- Pd5NiGeSi2 (Amm2), (010) surface, 16.9 Å film: DFT-r2SCAN density of states within about 0.2 eV of the Fermi energy 0.220 states/eV per atom
- ordered Ba₀.₇₅Ca₀.₂₅, (110) film, thickness of about 14 Å, with substitution of the outermost Ba by Sr: DFT-r2SCAN density of states within about 0.2 eV of the Fermi energy 1.414 states/eV per atom
- tetragonal AgNiSc₂ (P4/mmm, no. 123): DFT (LDA) density of states within about 0.2 eV of the Fermi energy 0.763 states/eV per atom, ⟨v_F⟩ 4.643 10⁵ m/s
- TiAg2 (P6/mmm), (10-11) surface, 6.7 Å film: DFT-r2SCAN density of states within about 0.2 eV of the Fermi energy 0.907 states/eV per atom
- tetragonal Ga₂Ni₅Si (I4/mmm, no. 139): r2SCAN+rVV10 density of states within about 0.2 eV of the Fermi energy 0.461 states/eV per atom
- orthorhombic Ni₃Pd₃Co (Imm2, no. 44), (010) facet, 8.9 Å thin film: DFT-r2SCAN density of states within about 0.2 eV of the Fermi energy 0.968 states/eV per atom, spin polarization near E_F -69.54 %, highest spin moment of any atom 2.164 Bohr magnetons
- tetragonal MoTa₆ (I4/mmm, no. 139), (101) facet, 9.6 Å thin film: r2SCAN+SOC density of states within about 0.2 eV of the Fermi energy 0.873 states/eV per atom
- tetragonal AlCo₂Mo (P4/mmm, no. 123), (110) facet, 7.6 Å thin film: DFT (LDA) density of states within about 0.2 eV of the Fermi energy 1.025 states/eV per atom
- cubic PdPS (palladium phosphide sulfide) (P2₁3, no. 198), (001) facet, 5.8 Å thin film: rMS-RPBEl density of states within about 0.2 eV of the Fermi energy 0.347 states/eV per atom
- orthorhombic ZnTa₂Ti₂ (Fmmm, no. 69): DFT (LDA) density of states within about 0.2 eV of the Fermi energy 1.255 states/eV per atom
- Sr2O5I (C2), (100) surface, 13.6 Å film: DFT-PBEsol density of states within about 0.2 eV of the Fermi energy 0.463 states/eV per atom
- Sc3NiAl3Si2, (10-10) film, about 11 Å thick (on the ordered crystal's own axes), with Y for the outermost Sc: DFT (LDA) density of states within about 0.2 eV of the Fermi energy 0.331 states/eV per atom
- B2 ScPt (Pm-3m), (110) surface, 6.9 Å film: DFT-r2SCAN density of states within about 0.2 eV of the Fermi energy 0.651 states/eV per atom
- tetragonal AlFe₂Ti₃ (P4/mmm, no. 123), (101) facet, 11.1 Å thin film: DFT-PBEsol density of states within about 0.2 eV of the Fermi energy 0.675 states/eV per atom
- monoclinic Sc₆Sb₅Te (C2/m, no. 12), (010) facet, 18.5 Å thin film: DFT-r2SCAN density of states within about 0.2 eV of the Fermi energy 0.350 states/eV per atom
- tetragonal InPtMg₂Sr (I4mm, no. 107), (100) facet, 10.9 Å thin film: DFT (LDA) density of states within about 0.2 eV of the Fermi energy 0.552 states/eV per atom
- cubic AlIrTcTa (F4̄3m, no. 216), (110) facet, 8.7 Å thin film: DFT-HSE06 density of states within about 0.2 eV of the Fermi energy 0.365 states/eV per atom
- cubic FeVTa₂ (Fm3̄m, no. 225): DFT-PBEsol density of states within about 0.2 eV of the Fermi energy 0.845 states/eV per atom, ⟨v_F⟩ 3.072 10⁵ m/s, Hill-averaged shear modulus G_H 79.38 GPa, E_Hill 213.6 GPa, elastic stiffness c11 388.5 GPa, elastic stiffness c12 150.9 GPa
- tetragonal ScY₃Mg₂ (P4/mmm, no. 123), (101) facet, 7.0 Å thin film: DFT-HSE06 density of states within about 0.2 eV of the Fermi energy 1.016 states/eV per atom
- tetragonal Cu₂Au (I4₁/amd, no. 141), (001) facet, 11.5 Å thin film: DFT-HSE06 density of states within about 0.2 eV of the Fermi energy 0.214 states/eV per atom
- hexagonal Ga₄MgSr (P6/mmm, no. 191), (101̄0) facet, 11.8 Å thin film: DFT-r2SCAN (remark: doubtful) density of states within about 0.2 eV of the Fermi energy 0.371 states/eV per atom
- Mo₄W₄Nb₃, (100) film, ≈14-Å-thick layer, indices in the ordered crystal's lattice basis: WC density of states within about 0.2 eV of the Fermi energy 0.608 states/eV per atom
- Ag4TeO5 (I4/m), (100) surface, 12.4 Å film: DFT-PBEsol density of states within about 0.2 eV of the Fermi energy 0.495 states/eV per atom
- monoclinic Cu₇Ni₃ (C2/m, no. 12), (110) facet, 10.2 Å thin film: DFT-HSE06 density of states within about 0.2 eV of the Fermi energy 0.299 states/eV per atom
- CoNi2 (C2/c), (110) surface, 10.6 Å film: DFT-HSE06 density of states within about 0.2 eV of the Fermi energy 0.213 states/eV per atom, spin polarization near E_F -12.20 %, highest spin moment of any atom 2.167 Bohr magnetons
- hexagonal GaNb₂N (P6₃/mmc, no. 194), (112̄0) facet, 7.8 Å thin film: HSEsol density of states within about 0.2 eV of the Fermi energy 0.433 states/eV per atom
- tetragonal Au₂Tm (I4/mmm, no. 139), (001) facet, 9.0 Å thin film: DFT-PBEsol density of states within about 0.2 eV of the Fermi energy 3.750 states/eV per atom, spin polarization near E_F -91.62 %, highest spin moment of any atom 1.336 Bohr magnetons
- Rh2Pd (P-3m1), (0001) surface, 6.6 Å film: DFT-PBEsol density of states within about 0.2 eV of the Fermi energy 2.340 states/eV per atom
- cubic RhRuNbSc (F4̄3m, no. 216), (110) facet, 8.9 Å thin film: DFT-HSE06 density of states within about 0.2 eV of the Fermi energy 0.432 states/eV per atom
- rhombohedral Ga₄NiRu₂La (R3̄m, no. 166): DFT-PBEsol density of states within about 0.2 eV of the Fermi energy 0.562 states/eV per atom, Hill-averaged shear modulus G_H 53.13 GPa, E_Hill 139.6 GPa, elastic stiffness c11 230.1 GPa, elastic stiffness c12 110.3 GPa, elastic stiffness c13 78.99 GPa
- η-manganese(II) nitride, (110) facet, 4.0 Å thin film: DFT-PBEsol (remark: not the ground state) density of states within about 0.2 eV of the Fermi energy 0.722 states/eV per atom, spin polarization near E_F -14.68 %, highest spin moment of any atom 2.235 Bohr magnetons
- β-Nb2C (P-31m), (10-10) surface, 6.2 Å film: DFT-r2SCAN density of states within about 0.2 eV of the Fermi energy 0.496 states/eV per atom